ZnBaAsH [P4/nmm, tetragonal] by r²SCAN+rVV10 => bulk elastic modulus 48 GPa
Ti₄CaO₉ [P4/n, tetragonal] by DD-r²SCANH => calculated bandgap energy 5.35 eV
tin(II) selenide [I4mm, tetragonal] by hybrid DFT (HSE06) => calculated lowest direct bandgap 0.29 eV [lab value: SnSe (orthorhombic, Pnma): smallest direct gap 1.2 eV (300 K)]
Ta₂Ti₂C₃ [C2/m, monoclinic] by DFT (r2SCAN) => total magnetic moment per atom 0.00 μB/atom
Pd₈Fe₃ [C2/m, monoclinic] by DFT (r2SCAN) => ⟨ε2^inter⟩ (λ = 800–2500 nm) 46.3, volume-normalized absorption cross-section of a small spherical particle in water, averaged over λ = 700–1350 nm 3.5 μm² per μm³, volume-normalized absorption cross-section of a small spherical particle in water, averaged over λ = 400–700 nm 12.1 μm² per μm³
barium antimonate [P3̄1m, trigonal] by hybrid DFT (HSE06) => BTE-calculated a-axis lattice thermal conductivity κL at T = 300 K at the HSE06 level 10.87 W m-1 K-1, κL along b at 300 K (BTE, HSE06) 10.87 W m-1 K-1, phonon thermal conductivity along c at 300 K from Boltzmann transport calculations with the HSE06 hybrid functional 3.85 W m-1 K-1, Λ at κ_cum/κL = 0.5 (HSE06 phonon BTE, 300 K) 25.5 nm, direction-averaged LTC in the isotopically pure limit at 300 K (phonon BTE at the HSE06 level) 8.60 W m-1 K-1, four-phonon scattering fraction for heat-carrying phonons at 300 K (BTE, HSE06) 8.2 %
AgCaAs₂ [Pnma, orthorhombic] by DFT (r2SCAN) => formation energy from the elements -0.58 eV/atom
UHSe [P6̄m2, hexagonal] by DFT (r2SCAN) => formation energy from the elements -1.25 eV/atom
orthorhombic dichromium boride by DFT-PBEsol => formation energy from the elements -0.42 eV/atom
Sn₃Sr₂O₈ [P6₃mc, hexagonal] by r²SCAN, averaged at 300 K, over all directions => average effective mass of holes 8.33 m_e
NiAg₂F₆ [P4₂/mnm, tetragonal] by hybrid DFT (HSE06) => calculated lowest direct bandgap 0.92 eV
AuGeTe [Pmn2₁, orthorhombic] by r²SCAN+rVV10 => D_calc 8.60 g/cm^3, energy relative to the most stable decomposition products 38 meV per atom, cohesive energy 3.48 eV/atom, N(EF) 0.31 per eV per atom